Computed values

1. cubic AlAs: r2SCAN calculated minimum direct energy gap 2.60 eV; vs observed: smallest direct gap = 2.9 eV (300 K)